Calculated properties

We ran BEEF-vdW on a substitutional arsenic impurity at the sulfur site in a sheet of Cu2VS4 (1 in 16) (remark: doubtful) and found that its vacuum work function is 6.08 eV.
When a (11-20) slab of TiVC (R3m, #160) (4.5 Å film) is calculated with r²SCAN, the vacuum work function is 3.26 eV.
We ran r²SCAN on a (001) slab of Ti5VIr6 (Immm, #71) (12.1 Å film) and found that its vacuum work function is 4.59 eV.
We ran HSE06 on the (110) surface of ScNiCu (I4mm) (9.0 Å film) and found that its vacuum work function is 3.60 eV.
We ran r2SCAN+SOC on a (001) slab of ScPdGa (Pnma, #62) (11.2 Å film) and found that its vacuum work function is 4.48 eV.
When a (100) film of YMnSiN (about 7 Å thick (on the ordered crystal's own axes), with Co for the outermost Mn) is calculated with HSE06 (remark: doubtful), the vacuum work function is 3.30 eV.
We ran TM on a (010) film of Mg3In2Ga (about 14 Å thick ({110} on the underlying tetragonal axes)) and found that its vacuum work function is 3.86 eV.
When a (100) slab of MoCoNi2Si5 (I-4m2, #119) (3.8 Å film) is calculated with PBEsol, the vacuum work function is 4.59 eV.
When a (110) slab of LaPt2SnP (P4/nmm, #129) (6.7 Å film) is calculated with HSE06, the vacuum work function is 4.01 eV.
We ran PBEsol on a (001) slab of HfNi2Te3 (C2/m, #12) (7.1 Å film) and found that its vacuum work function is 4.66 eV.
We ran r²SCAN on a (001) slab of NaCl-type neptunium arsenide (11.4 Å film) and found that its vacuum work function is 3.59 eV.
We ran HSE06 on a (110) slab of TaAu2Cu (P4mm, #99) (8.1 Å film) and found that its vacuum work function is 4.47 eV.
When a (11-20) slab of Pt3CuAl6 (P3m1, #156) (4.2 Å film) is calculated with optB88-vdW, the vacuum work function is 4.74 eV.
When a (110) slab of Zr2NbAg (P4/mmm, #123) (4.8 Å film) is calculated with r2SCAN+D3(BJ), the vacuum work function is 3.87 eV.
When the (010) surface of Sc6PtSe5 (C2/m) (11.5 Å film) is calculated with PBEsol, the vacuum work function is 3.14 eV.
When a (100) slab of CaGa3Al (I4mm, #107) (6.5 Å film) is calculated with r2SCAN+SOC, the vacuum work function is 4.08 eV.